HSE06 run on missing O atom with N added, near the boundary of amorphous HfO2 on amorphous In2O3, at a depth of 0.0 Å in amorphous HfO2 from interface 1 (remark: one site in one model; includes a wider rearrangement of the stack; this method missed its lab check) finished: transition level above valence band of amorphous In2O3 (+4/+3) = 1.57 eV, transition level above valence band of amorphous In2O3 (+3/-1) = 1.83 eV
B2GP-PLYP-D3(BJ)//ωB97X-D3(BJ) run on gas-phase dissociation HfCpCl2 → HfCpCl + Cl (remark: not checked against measurements; a ground state's spin is unsure) finished: bond dissociation energy at 0 K = 5.29 eV
RPBE//rev-vdW-DF2 run on the reaction Si3H8* → SiH3SiH2SiH2* + H* on Si-terminated C54-TiSi2(111) precovered with 8.8 Si per nm², 1.36 nm² cell (remark: not checked against measurements) finished: reaction energy (each species adsorbed separately) = -0.59 eV
HSE06 (relaxed in HSE06) run on substitutional nitrogen impurity (N_O) in an amorphous oxide of Ga and Zn in the atomic ratio 1:5, O site originally coordinated by Ga (1.84 Å) and three Zn (1.96, 2.06 and 2.15 Å) (remark: a learned potential made the glass; not checked against measurements, and a related check on crystals missed; the RPA puts such levels lower in energy; one site in one model) finished: transition level below conduction band (+1/-1) = 1.49 eV
HSE06 run on Ga1 Hf2 Sb3 [P-4m2], geometry optimized at the r²SCAN level finished: product ρλ of resistivity and mean free path (constant mean free path, along a) = 15.3 ×10⁻¹⁶ Ω m², product ρλ of resistivity and mean free path (constant mean free path, along c) = 77.9 ×10⁻¹⁶ Ω m², product ρλ of resistivity and mean free path (constant mean free path, from the conductivity's mean over directions) = 20.9 ×10⁻¹⁶ Ω m²
HSE06 run on missing O atom with N added, near the boundary of amorphous HfO2 on amorphous InGaZn4O7, at a depth of 0.6 Å in amorphous InGaZn4O7 from interface 1 (remark: one site in one model) finished: net spin moment (charge state +1) = 0.00 μB, length of the N atom's shortest bond, to O (charge state +1) = 1.507 Å, intrinsic atomic orbital (IAO) charge of the N atom (charge state +1) = -0.73 e
r2SCAN on r2SCAN+rVV10 geometries run on a free-standing (010) film of 4 cation layers cut from polar orthorhombic (Pca21) HfO2, polar axis c, with 2 H2O taken up on each face per 26 Å² cell (remark: not checked against measurements; sensitive to the arrangement of H) finished: magnitude of the difference between its faces' vacuum levels = 0.00 eV
PBEsol (partly with r2SCAN force constants) + T-matrix and Boltzmann transport run on 4H-SiC [P63mc], Hf on Si's site, 4H polytype, quasi-cubic (k) Si site, neutral, averaged over directions (remark: the same calculation in r2SCAN missed its lab check; from a small supercell, whose images affect the defect strongly) finished: threshold defect concentration (lowering the lattice thermal conductivity at 300 K by 10%) = 9.3e+17 cm⁻³, threshold defect concentration (lowering the lattice thermal conductivity at 300 K by 50%) = 2.7e+19 cm⁻³
HSE06-D3(BJ)//r2SCAN+rVV10 run on a-Ta2O5 (4.7 OH/nm²), reaction O-H* + Ru(EtCp)2 → O-Ru(EtCp)* + EtCpH (Ru(EtCp)2 = bis(ethylcyclopentadienyl)ruthenium) at a full inhibitor layer of acetylacetone (enol) (bound by Hacac + OH* → C5H7O2* + H2O; 3.1 per nm²), less one molecule per cell,, A = 1.27 nm² per cell (remark: not checked against measurements; one patch of a glass that a learned potential made; the slab has a lower form) finished: reaction energy (from the separated reactants to the adsorbed products) = 0.23 eV, reaction energy (from the separated reactants to the separated products) = 1.54 eV
transition-state theory on r2SCAN+rVV10 run on H-Si(110) surface with each top Si atom singly terminated, etch step (*Si)(*SiH)SiCl2 + Cl2(g) → (*SiH)SiCl3 + *SiCl (Cl2 breaking the Si-Si back bond; once the site has reacted with 1 HCl), simulation cell of 1.25 nm² (remark: this method missed its lab check on barriers; a lower path may exist) finished: log10 of the rate of crossing the barrier in s⁻¹ (from the gas at 1 Torr, per free site, 25 °C) = -15.3, log10 of the rate of crossing the barrier in s⁻¹ (from the gas at 1 Torr, per free site, 250 °C) = -7.6, log10 of the rate of crossing the barrier in s⁻¹ (from the gas at 1 Torr, per free site, 600 °C) = -3.4, log10 of the rate constant of crossing the barrier in s⁻¹ (from the adsorbed state, 25 °C) = -9.1, log10 of the rate constant of crossing the barrier in s⁻¹ (from the adsorbed state, 250 °C) = -0.1, log10 of the rate constant of crossing the barrier in s⁻¹ (from the adsorbed state, 600 °C) = 4.7
LAK on r2SCAN geometries run on amorphous InGaZnO4 quenched at 270 K/ps, O atom (bonded to 1 In and 2 Ga at 1.81 to 2.15 Å), quenched structure 6, no defects (remark: such values missed their lab check; a learned potential made the glass) finished: quadrupole coupling C_Q of ¹⁷O = -4.19 MHz
RPBE run on N1 Re3 [P-6m2] (remark: not checked against measurements) finished: Fermi surface area summed over both spins = 35.5 Å⁻², mean Fermi velocity = 6.34 ×10⁵ m/s, density of states at the Fermi level = 0.446 states/(eV atom)
r2SCAN run on interstitial H in amorphous In-Ga-Zn oxide (In:Ga:Zn = 3:1:2), mean over O sites bonded to 3 In (remark: a learned potential made the glass; not checked against measurements) finished: energy relative to the average O site (charge +1) = -0.25 eV
transition-state theory on r2SCAN+rVV10 run on bare W(110), reaction [O]* + Mo(CO)6 → [O]Mo(CO)5* + CO at a full inhibitor layer of CF3COOH (bound by CF3COOH → C2OF3* + O* + ½ H2; 3.4 per nm²), 1.48 nm² cell, gas at 10 Pa (remark: not checked against measurements; with estimated vibrations) finished: Arrhenius activation energy of desorption of the gaseous product (250 °C) = 0.95 eV, log10 of the prefactor of desorption of the gaseous product in s⁻¹ (250 °C) = 18.0, log10 of the rate constant of desorption of the gaseous product in s⁻¹ (250 °C) = 8.8
HSE06 run on wurtzite GaN [P63mc], Na on Ga's site, in its lowest form at each charge (remark: not checked against measurements) finished: transition level above the valence band top at a hydrostatic volume change of -1.5% (0/-1) = 0.881 eV, transition level above the valence band top at a hydrostatic volume change of +1.5% (0/-1) = 0.894 eV, transition level above the valence band top at -2% biaxial strain in the (001) plane (0/-1) = 0.838 eV, transition level above the valence band top at +2% biaxial strain in the (001) plane (0/-1) = 0.807 eV, transition level above the valence band top at -1% strain under uniaxial stress along [100] in the most favourable orientation (0/-1) = 0.833 eV, transition level above the valence band top at +1% strain under uniaxial stress along [100] in the most favourable orientation (0/-1) = 0.847 eV
RPBE//rev-vdW-DF2 run on reaction 13/3 TiSi2(s) + Ti(N(CH3)2)3Cp(g) → 26/3 SiC(s) + 7/3 TiC(s) + 3 TiN(s) + 23/2 H2(g) (remark: this method missed its lab check, putting depositions too far uphill) finished: electronic reaction energy = -4.44 eV, reaction free energy with each gas at 1 bar (200 °C) = -11.99 eV, reaction free energy with each gas at 1 bar (300 °C) = -13.03 eV, reaction free energy with each gas at 1 bar (400 °C) = -14.09 eV
optB88-vdW on rev-vdW-DF2 geometries run on bare α-Al2O3(0001), ordered monolayer of the amine C10H6F17N (R-NH2 → RNH2*, R = 1H,1H,2H,2H-perfluorodecyl) (remark: not checked against measurements; a small difference, which magnifies errors) finished: reaction energy per added molecule (on going from 2.04 to 2.56 per nm², negative if favourable) = -2.7 eV, reaction energy per added molecule (on going from 2.56 to 3.41 per nm², negative if favourable) = -2.5 eV
r2SCAN+rVV10//rev-vdW-DF2 run on BBB* on Al/Rh-terminated RhAl(110) (remark: the same calculation in rev-vdW-DF2 missed its lab check) finished: formation energy (against BH3(g) and H2(g)) = -1.75 eV
r2SCAN+rVV10 run on K/GaS monolayer with one upper-face S monovacancy (one K atom, no substrate) (remark: not checked against measurements; may not be converged) finished: barrier to pass through the sheet from where it lands (from above) = 3.82 eV, barrier to pass through the sheet from where it lands (from below) = 3.89 eV
CCSD(T)//ωB97X-D3(BJ) run on gas-phase DEA reaction RuCl2(NH2) + e⁻ → RuCl(NH2)⁻ + Cl (remark: not checked against measurements) finished: thermochemical threshold energy at 0 K = 1.11 eV
r2SCAN + SOC + Boltzmann transport with a constant mean free path run on Cu2 Zn1 Zr1 [Fm-3m], geometry optimized at the r²SCAN level (remark: the same calculation in r2SCAN missed its lab check) finished: ordinary weak-field Hall coefficient at 295 K (negative if electron-like) = 3.45 ×10⁻¹⁰ m³/C
B3LYP-D4/C-PCM run on second intermediate in the aqueous cleavage of the Si-Si bond of Si(OH)-Si under the dimer of a nine-atom cage cut from Si(100) and capped with H (a cluster model of silicon) by HF, 3 further explicit waters, etchant at 1 mol/L, associative path; at this point: with the bond broken and a new group on the center finished: Si-Si distance (bond to the leaving group) = 3.962 Å, Si-F distance (new bond) = 1.637 Å, angle between the new bond and the bond to the leaving group = 152 degrees
PBE0-D3(BJ)//ωB97X-D3(BJ) run on gas-phase dissociative ionization e⁻ + B(allyl)Me2 → B(allyl)Me⁺ + CH3 + 2 e⁻ (remark: not checked against measurements) finished: thermochemical threshold energy at 0 K = 10.17 eV
RPBE//PBE0-D3(BJ) run on the gas-phase reaction Al(dmap)I2 → AlI2 + dmap, dmap: 1-dimethylamino-2-propoxide (remark: not checked against measurements) finished: reaction enthalpy at 298 K = 433.3 kJ/mol